Calculated properties

According to r2SCAN+rVV10, B3-type Zn0.67Mg0.33O:Zr with cation-site occupancies of 4.17% Zr and 4.17% compensating vacancies (0 GPa, Zn28Mg16Zr2O48 quasirandom supercell, single configuration) (remark: not checked against measurements) has an energy relative to the wurtzite phase of 35.5 meV per formula unit.

At the PBEsol level, cubic rocksalt (B1) AlN with strontium and zirconium substituting 8.33% and 8.33% of the cations, respectively (0 GPa, Al40Sr4Zr4N48 quasirandom supercell, single configuration) (remark: the same calculation in r2SCAN+rVV10 missed its lab check) shows an energy relative to the wurtzite phase of 287.9 meV per formula unit.

At the r2SCAN+rVV10 level, zinc blende AlN with Mg on 25% of the cation sites and W on 8.33% of the cation sites (stress-free, one quasi-random Al32Mg12W4N48 cell) (remark: not checked against measurements) shows an energy relative to the wurtzite phase of 1.9 meV per formula unit.

At the PBEsol level, cubic rocksalt (B1) GaN with beryllium and germanium substituting 12.5% and 12.5% of the cations, respectively (0 GPa, Ga36Be6Ge6N48 quasirandom supercell, single configuration) (remark: the same calculation in r2SCAN+rVV10 missed its lab check) shows an energy relative to the wurtzite phase of 818.3 meV per formula unit.

At the HSE06 on r2SCAN+rVV10 geometries level, sphalerite-type Al0.67Sc0.33N with Mg and Si occupying 2.08% and 2.08% of the cation sublattice, respectively (0 GPa, Al30Sc16SiMgN48 quasirandom supercell, single configuration) (remark: not checked against measurements) shows an energy relative to the wurtzite phase of 106.9 meV per formula unit.

According to r2SCAN, cubic rocksalt (B1) AlN with strontium and hafnium substituting 4.17% and 4.17% of the cations, respectively (0 GPa, Al44Sr2Hf2N48 quasirandom supercell, single configuration) (remark: the same calculation in r2SCAN+rVV10 missed its lab check) has an energy relative to the wurtzite phase of 401.9 meV per formula unit.

At the r2SCAN+rVV10 level, zinc blende AlN with Fe on 4.17% of the cation sites (stress-free, one quasi-random Al46Fe2N48 cell) (remark: not checked against measurements) shows an energy relative to the wurtzite phase of 44.6 meV per formula unit.

At the HSE06 on r2SCAN+rVV10 geometries level, Ca-doped GaN in the planar-constrained layered hexagonal phase (18.8% cation substitution, compensating vacancies at 6.25% of N sites) (0 GPa, Ga39Ca9N45 quasirandom supercell, single configuration) (remark: not checked against measurements) shows an energy relative to the wurtzite phase of 303.4 meV per formula unit.

According to r2SCAN+rVV10, S-substituted zinc blende ZnO (4.17% of anion sites) (Zn48O46S2 periodic cell, no epitaxial constraint, relaxed lattice) (remark: not checked against measurements) has an energy relative to the wurtzite phase of 16.2 meV per formula unit.

At the PBEsol level, planar-constrained hexagonal h-AlN with 12.5% of the cations replaced by Mg and 4.17% by W (0 GPa, Al40Mg6W2N48 quasirandom supercell, single configuration) (remark: not checked against measurements) shows an energy relative to the wurtzite phase of 100.1 meV per formula unit.

At the r2SCAN level, layered hexagonal (held flat) ZnO with Li on 25% of the cation sites and Al on 25% of the cation sites (stress-free, one quasi-random Zn24Li12Al12O48 cell) (remark: not checked against measurements) shows an energy relative to the wurtzite phase of 64.0 meV per formula unit.

According to HSE06 on r2SCAN+rVV10 geometries, planar-constrained hexagonal h-Al0.75Sc0.25N with 8.33% of the cations replaced by Ca and 8.33% by Ti (0 GPa, Al28Sc12Ti4Ca4N48 quasirandom supercell, single configuration) (remark: not checked against measurements) has an energy relative to the wurtzite phase of 82.6 meV per formula unit.

At the PBEsol level, cubic rocksalt (B1) Al0.75Sc0.25N with magnesium and zirconium substituting 8.33% and 8.33% of the cations, respectively (0 GPa, Al28Sc12Zr4Mg4N48 quasirandom supercell, single configuration) (remark: the same calculation in r2SCAN+rVV10 missed its lab check) shows an energy relative to the wurtzite phase of -10.9 meV per formula unit.

According to r2SCAN+rVV10, rock salt Zn0.67Mg0.33O with S on 4.17% of the anion sites (0 GPa, Zn32Mg16O46S2 quasirandom supercell, single configuration) (remark: this method missed its lab check) has an energy relative to the wurtzite phase of 64.0 meV per formula unit.

At the HSE06 on r2SCAN+rVV10 geometries level, planar-constrained hexagonal h-GaN with 4.17% of the cations replaced by Li and 8.33% by Si (0 GPa, Ga42Si4Li2N48 quasirandom supercell, single configuration) (remark: not checked against measurements) shows an energy relative to the wurtzite phase of 468.6 meV per formula unit.

At the r2SCAN level, sphalerite-type GaN with Be and Ti occupying 8.33% and 8.33% of the cation sublattice, respectively (0 GPa, Ga40Be4Ti4N48 quasirandom supercell, single configuration) (remark: not checked against measurements) shows an energy relative to the wurtzite phase of 3.0 meV per formula unit.

According to PBEsol, layered hexagonal (held flat) AlN with B on 4.17% of the cation sites and La on 4.17% of the cation sites (stress-free, one quasi-random Al44B2La2N48 cell) (remark: not checked against measurements) has an energy relative to the wurtzite phase of 262.7 meV per formula unit.

At the PBEsol level, sphalerite-type AlN with Be and Sn occupying 16.7% and 16.7% of the cation sublattice, respectively (0 GPa, Al32Be8Sn8N48 quasirandom supercell, single configuration) (remark: not checked against measurements) shows an energy relative to the wurtzite phase of 7.4 meV per formula unit.

At the r2SCAN+rVV10 level, zinc blende AlN with Mg on 12.5% of the cation sites and Zr on 12.5% of the cation sites (stress-free, one quasi-random Al36Mg6Zr6N48 cell) (remark: not checked against measurements) shows an energy relative to the wurtzite phase of 38.1 meV per formula unit.

At the HSE06 on r2SCAN+rVV10 geometries level, layered hexagonal (held flat) GaN with Li on 8.33% of the cation sites and Zr on 16.7% of the cation sites (stress-free, one quasi-random Ga36Zr8Li4N48 cell) (remark: not checked against measurements) shows an energy relative to the wurtzite phase of 262.8 meV per formula unit.

According to HSE06 on r2SCAN+rVV10 geometries, Al0.67Sc0.33N in the zinc blende structure with hafnium occupying 8.33% of the cation sites and carbon 8.33% of the anion sites (0 GPa, Al28Sc16Hf4C4N44 quasirandom supercell, single configuration) (remark: not checked against measurements) has an energy relative to the wurtzite phase of 152.1 meV per formula unit.

At the PBEsol level, rock salt ZnO with Li on 16.7% of the cation sites and In on 16.7% of the cation sites (stress-free, one quasi-random Zn32Li8In8O48 cell) (remark: the same calculation in r2SCAN+rVV10 missed its lab check) shows an energy relative to the wurtzite phase of 55.7 meV per formula unit.

According to r2SCAN, planar-constrained hexagonal h-AlN with 8.33% of the cations replaced by Be and 8.33% by Zr (0 GPa, Al40Be4Zr4N48 quasirandom supercell, single configuration) (remark: not checked against measurements) has an energy relative to the wurtzite phase of 187.5 meV per formula unit.

At the HSE06 on r2SCAN+rVV10 geometries level, rock salt Al0.75Sc0.25N with P on 4.17% of the anion sites (0 GPa, Al36Sc12P2N46 quasirandom supercell, single configuration) (remark: the same calculation in r2SCAN+rVV10 missed its lab check) shows an energy relative to the wurtzite phase of 248.3 meV per formula unit.